Computed values

According to HSE06 on r2SCAN geometries, a Zn atom (bonded to 5 O; 3.29 Å from the defect) at an O vacancy holding one H (charge -1; as H on metal; the missing O was bonded to 2 Ga and 1 Zn; nearest metals Zn at 1.4 Å, Ga at 1.4 Å, Ga at 2.0 Å, Zn at 3.4 Å and Zn at 3.7 Å) in non-crystalline InGaZnO<sub>4</sub> formed by cooling at 3 kelvin per picosecond (remark: such values missed their lab check; a learned potential made the glass; it may ionize in a larger cell; metals trap two of the electrons, and in HSE06 such forms are almost never as stable as charge +1) has a ⁶⁷Zn quadrupole coupling C_Q (eQV_zz/h) of -34.5 MHz.